{"compound": "ZnSnO2", "space_group": "P-6m2, hexagonal", "method": "r2SCAN meta-GGA", "density of electronic states g(E) within roughly 0.2 eV on either side of the Fermi level [states/eV per atom]": 0.175, "Fermi velocity averaged over the Fermi surface [10⁵ m/s]": 5.313}
{"compound": "Al4AgPd", "space_group": "P4/mmm, tetragonal", "system": "in the PdCuAl4 lattice", "method": "SCAN", "density of electronic states g(E) within roughly 0.2 eV on either side of the Fermi level [states/eV per atom]": 0.303}
{"compound": "Ag5CuSn2", "space_group": "Pmm2", "system": "-2% biaxial strain in the (010) plane", "method": "r2SCAN meta-GGA", "density of electronic states g(E) within roughly 0.2 eV on either side of the Fermi level [states/eV per atom]": 0.264}
{"compound": "CuTa", "space_group": "R-3m, rhombohedral", "method": "LAK", "density of electronic states g(E) within roughly 0.2 eV on either side of the Fermi level [states/eV per atom]": 0.664, "Fermi velocity averaged over the Fermi surface [10⁵ m/s]": 5.849}
{"compound": "TiBr2", "space_group": "P-3m1", "method": "PBE+D3(BJ)", "density of electronic states g(E) within roughly 0.2 eV on either side of the Fermi level [states/eV per atom]": 0.773, "Fermi velocity averaged over the Fermi surface [10⁵ m/s]": 2.854, "spin polarization around the Fermi energy [%]": 18.38, "maximum site-projected spin moment [Bohr magnetons]": 0.241}
{"compound": "Co3Fe", "space_group": "Pm-3m", "method": "rev-vdW-DF2", "density of electronic states g(E) within roughly 0.2 eV on either side of the Fermi level [states/eV per atom]": 1.131, "Fermi velocity averaged over the Fermi surface [10⁵ m/s]": 3.108, "spin polarization around the Fermi energy [%]": -56.23, "maximum site-projected spin moment [Bohr magnetons]": 2.526}
{"compound": "Ag (silver)", "space_group": "R-3m, rhombohedral", "system": "uniaxially strained by -1.5% along [1-100]", "method": "GGA-PBEsol", "density of electronic states g(E) within roughly 0.2 eV on either side of the Fermi level [states/eV per atom]": 0.274, "Fermi velocity averaged over the Fermi surface [10⁵ m/s]": 13.22, "uniaxial stress (tension positive) [GPa]": -1.900}
{"compound": "TiWO4", "space_group": "Cmmm, orthorhombic", "system": "strained +3% in shear between [010] and [100]", "method": "GGA-PBE", "density of electronic states g(E) within roughly 0.2 eV on either side of the Fermi level [states/eV per atom]": 0.639, "total energy per atom referenced to zero strain [meV per atom]": 1.326, "shearing stress (τ) [GPa]": 1.403}
{"compound": "MoSnCl4", "space_group": "P2/m, monoclinic", "method": "r²SCAN+rVV10", "density of electronic states g(E) within roughly 0.2 eV on either side of the Fermi level [states/eV per atom]": 0.149, "spin polarization around the Fermi energy [%]": 9.85, "maximum site-projected spin moment [Bohr magnetons]": 1.918}
{"compound": "GaSb (gallium antimonide)", "space_group": "P4/nmm, tetragonal", "method": "DFT-LDA", "density of electronic states g(E) within roughly 0.2 eV on either side of the Fermi level [states/eV per atom]": 0.494, "Fermi velocity averaged over the Fermi surface [10⁵ m/s]": 8.563}
{"compound": "Zn3Se2Te", "space_group": "P-3m1", "system": "on the lattice of Sn3Se2Te", "method": "r2SCAN meta-GGA", "density of electronic states g(E) within roughly 0.2 eV on either side of the Fermi level [states/eV per atom]": 0.325}
{"compound": "MoNbCr2N4", "space_group": "P3m1, trigonal", "system": "(0001) in-plane biaxial strain of +1.5%", "method": "DFT-LDA", "density of electronic states g(E) within roughly 0.2 eV on either side of the Fermi level [states/eV per atom]": 0.515}
{"compound": "TiBiFe2O6", "space_group": "R3", "system": "-0.8% uniaxial strain along [0001]", "method": "GGA-PBEsol", "density of electronic states g(E) within roughly 0.2 eV on either side of the Fermi level [states/eV per atom]": 0.775, "spin polarization around the Fermi energy [%]": 18.64, "maximum site-projected spin moment [Bohr magnetons]": 3.529, "total energy per atom referenced to zero strain [meV per atom]": 0.317, "uniaxial stress (tension positive) [GPa]": -0.876}
{"compound": "ZrNb4CN4", "space_group": "R3m, rhombohedral", "system": "pressure: 7.5 GPa", "method": "GGA-PBE", "density of electronic states g(E) within roughly 0.2 eV on either side of the Fermi level [states/eV per atom]": 0.452}
{"compound": "Mo2WTa2", "space_group": "I4mm, tetragonal", "system": "(001) in-plane biaxial strain of -0.75%", "method": "WC", "density of electronic states g(E) within roughly 0.2 eV on either side of the Fermi level [states/eV per atom]": 0.494}
{"compound": "NbZrHfN3", "space_group": "I4mm, tetragonal", "system": "(110) in-plane biaxial strain of +2%", "method": "GGA-PBEsol", "remark": "doubtful: the average over energy may be far from the value at the Fermi level itself, and can even change the other way", "density of electronic states g(E) within roughly 0.2 eV on either side of the Fermi level [states/eV per atom]": 0.357}